crystal	space group	case	theory	remark	result
B₂Hf	P6/mmm	cobalt on the boron site, chemical potentials bounded by the elemental phases or spontaneous vacancy formation, competing compounds not considered	optB86b-vdW on r2SCAN geometries	not checked against measurements; may not be converged with the cell's size	solution energy of Co under Hf-rich conditions, relative to bulk Co 1.12 eV; solution energy of Co under B-rich conditions, relative to bulk Co 2.69 eV
extra La atom in low-density amorphous SiO₂	-	q = +2 e, Fermi level in mid-gap, arithmetic mean over the global-minimum sites of the cells	PBEsol on r2SCAN geometries	not checked against measurements; the glass is a bond-switching model	solution energy with respect to elemental bulk La 0.36 eV; solution energy referenced to the isolated La atom -4.39 eV